At the ωB97M-V/SMD//B3LYP-D4 with no outer waters level, [Cu(C10H12N2O8)(OH)]³⁻ in aqueous solution (distorted octahedral, doublet, ligand bound by 2 amine N and 3 carboxyl O; ligand, in any protonation state: ethylenediaminetetraacetate) shows a highest occupied MO energy of -8.180 eV, an E(LUMO) (may correspond to a diffuse state) of 0.603 eV, a continuum solvation energy of -1476.0 kJ mol⁻¹ and an electric dipole moment μ (centre-of-mass origin) of 13.53 D.
At the ωB97M-V/SMD//B3LYP-D4 with no outer waters level, [Mg(SO4)(OH)(H2O)4]⁻ in aqueous solution (octahedral, singlet, ligand bound by 1 sulfuryl O; ligand, in any protonation state: sulfate) shows a highest occupied MO energy of -9.752 eV, an E(LUMO) (may correspond to a diffuse state) of 0.630 eV, a continuum solvation energy of -418.9 kJ mol⁻¹ and an electric dipole moment μ (centre-of-mass origin) of 18.75 D.
At the ωB97M-V/SMD//B3LYP-D4 with no outer waters level, aqueous [Cu(HO2)(H2O2)(O2)(H2O)] (square planar, triplet, ligand bound by 2 O and 1 OH, protonated at O ×2 and coordinated O; ligand, in any protonation state: peroxide) (remark: a ligand is largely a radical, so the oxidation state is only formal) shows a highest occupied MO energy of -8.700 eV, an E(LUMO) (may correspond to a diffuse state) of -0.696 eV, a continuum solvation energy of -116.5 kJ mol⁻¹ and a molecular electric dipole moment of 10.75 D.
According to ωB97M-V/SMD//B3LYP-D4 with no outer waters, [WO2(C2H2O3)(OH)]⁻ in aqueous solution (distorted square pyramidal, singlet, ligand bound by 1 alcohol O and 1 carboxyl O; ligand, in any protonation state: glycolate) has a highest occupied MO energy of -10.091 eV, an E(LUMO) (may correspond to a diffuse state) of 0.860 eV, a continuum solvation energy of -254.1 kJ mol⁻¹ and an electric dipole moment μ (centre-of-mass origin) of 1.25 D.
According to ωB97M-V/SMD//B3LYP-D4 with no outer waters, [WO2F4]³⁻ in aqueous solution (distorted octahedral, doublet) has a highest occupied MO energy of -5.626 eV, an E(LUMO) (may correspond to a diffuse state) of 1.236 eV, a continuum solvation energy of -1920.0 kJ mol⁻¹ and an electric dipole moment μ (centre-of-mass origin) of 0.42 D.
At the ωB97M-V/SMD//B3LYP-D4 with no outer waters level, [Pb(C6H4O2)2]2- (solvent: water) (distorted seesaw, singlet, ligand bound by 4 phenolic O; ligand, in any protonation state: catecholate) shows a highest occupied MO energy of -6.816 eV, an E(LUMO) (may correspond to a diffuse state) of 1.009 eV, a continuum solvation energy of -740.9 kJ mol⁻¹ and an electric dipole moment μ (centre-of-mass origin) of 8.05 D.
At the ωB97M-V/SMD//B3LYP-D4 with no outer waters level, [Co(C2H4NO2)(OH)(H2O)3]⁺ in aqueous solution (octahedral, singlet, ligand bound by 1 amine N and 1 carboxyl O; ligand, in any protonation state: glycinate) shows a highest occupied MO energy of -10.333 eV, an E(LUMO) (may correspond to a diffuse state) of 0.052 eV, a continuum solvation energy of -428.8 kJ mol⁻¹ and an electric dipole moment μ (centre-of-mass origin) of 17.66 D.
According to ωB97M-V/SMD//B3LYP-D4 with no outer waters, aqueous [Zn(C7H3NO4)(H2O)4] (octahedral, singlet, ligand bound by 1 carboxyl O and 1 ring N; ligand, in any protonation state: dipicolinate) has a highest occupied MO energy of -9.728 eV, an E(LUMO) (may correspond to a diffuse state) of 0.243 eV, a continuum solvation energy of -227.5 kJ mol⁻¹ and a molecular electric dipole moment of 13.41 D.
According to ωB97M-V/SMD//B3LYP-D4 with no outer waters, [Ce(C4H5NO4)(H2O)6]⁺ in aqueous solution (tricapped trigonal prismatic, doublet, ligand bound by 1 amine N and 2 carboxyl O; ligand, in any protonation state: L-aspartate) has a highest occupied MO energy of -8.631 eV, an E(LUMO) (may correspond to a diffuse state) of 0.315 eV, a continuum solvation energy of -609.2 kJ mol⁻¹ and an electric dipole moment μ (centre-of-mass origin) of 32.32 D.
At the ωB97M-V/SMD//B3LYP-D4 with no outer waters level, [Ge(H2PO4)2(OH)3]⁻ in aqueous solution (trigonal bipyramidal, singlet, ligand bound by 2 phosphoryl O, protonated at phosphoryl O ×4; ligand, in any protonation state: phosphate) shows a highest occupied MO energy of -10.797 eV, an E(LUMO) (may correspond to a diffuse state) of 0.609 eV, a continuum solvation energy of -253.5 kJ mol⁻¹ and an electric dipole moment μ (centre-of-mass origin) of 6.68 D.
According to ωB97M-V/SMD//B3LYP-D4 with no outer waters, the aqueous [La(C2O4)(OH)(H2O)5] complex (distorted dodecahedral, singlet, ligand bound by 2 carboxyl O; ligand, in any protonation state: oxalate) has a highest occupied MO energy of -9.544 eV, an E(LUMO) (may correspond to a diffuse state) of 0.397 eV, a continuum solvation energy of -472.5 kJ mol⁻¹ and a molecular electric dipole moment of 36.28 D.
According to ωB97M-V/SMD//B3LYP-D4 with no outer waters, the [BiBr(H2O)7]²⁺ complex in water (dodecahedral, singlet) has a highest occupied MO energy of -10.104 eV, an E(LUMO) (may correspond to a diffuse state) of 0.308 eV, a continuum solvation energy of -918.4 kJ mol⁻¹ and an electric dipole moment μ (centre-of-mass origin) of 13.88 D.
At the ωB97M-V/SMD//B3LYP-D4 with no outer waters level, [Pb(C3H3O4)(H2O)3]⁺ in aqueous solution (roughly square pyramidal, singlet, ligand bound by 2 carboxyl O, protonated at carboxyl O; ligand, in any protonation state: malonate) shows a highest occupied MO energy of -10.328 eV, an E(LUMO) (may correspond to a diffuse state) of 0.579 eV, a continuum solvation energy of -349.1 kJ mol⁻¹ and an electric dipole moment μ (centre-of-mass origin) of 9.25 D.
According to ωB97M-V/SMD//B3LYP-D4 with no outer waters, [Co(NO3)(OH)(H2O)4]⁺ in aqueous solution (octahedral, singlet, ligand bound by 1 O; ligand, in any protonation state: nitrate) (remark: a closed shell was kept, though an open one is lower) has a highest occupied MO energy of -10.673 eV, an E(LUMO) (may correspond to a diffuse state) of -0.711 eV, a continuum solvation energy of -419.2 kJ mol⁻¹ and an electric dipole moment μ (centre-of-mass origin) of 17.57 D.
At the ωB97M-V/SMD//B3LYP-D4 with no outer waters level, the aqueous [WO(H3SiO4)(OH)2(H2O)2] complex (distorted octahedral, doublet, ligand bound by 1 O, protonated at O ×3; ligand, in any protonation state: silicate) shows a highest occupied MO energy of -7.723 eV, an E(LUMO) (may correspond to a diffuse state) of 0.515 eV, a continuum solvation energy of -226.5 kJ mol⁻¹ and a molecular electric dipole moment of 19.03 D.
According to ωB97M-V/SMD//B3LYP-D4 with no outer waters, aqueous [Mg(H3SiO4)(OH)(H2O)4] (octahedral, singlet, ligand bound by 1 O, protonated at O ×3; ligand, in any protonation state: silicate) has a highest occupied MO energy of -10.047 eV, an E(LUMO) (may correspond to a diffuse state) of 0.470 eV, a continuum solvation energy of -237.3 kJ mol⁻¹ and a molecular electric dipole moment of 17.40 D.